Simulation summary

| formula | symmetry | functional | result |
|---|---|---|---|
| AgAsSSe | Cc, No. 9 | r2SCAN | D_calc 5.35 g/cm³; energy relative to competing phases 23 meV atom⁻¹; cohesive energy Ec 2.95 eV/atom |
| Al4BaIrSi2 | P4/mmm, No. 123 | PBE | D_calc 5.30 g/cm³; cohesive energy Ec 4.55 eV/atom; DOS at the Fermi level 0.28 per eV per atom |